Computed values

Task: estimate the DFT-r2SCAN result for the Ca-Au-Sn compound Ca$_2$Au$_3$Sn [Fmmm, no. 69].
Answer: λ$_{dip}$ (reflectance) 520 nm and minimum reflectance of the dip 45 %